fluorinated anatase TiO2(101), with 5.2 terminal F and 5.2 bridging F per nm², I atom (in H2ISi; bonded to Si) of reacted SiH2I2 (split into FH2ISi (with F from the slab, with no bond to the surface) and I (on Ti)), coverage 0.86 per nm² by r2SCAN+rVV10 (remark: other products may be lower) → I-Si bond distance 2.43 Å, height above the topmost non-hydrogen atom of the adsorbate-free surface 2.0 Å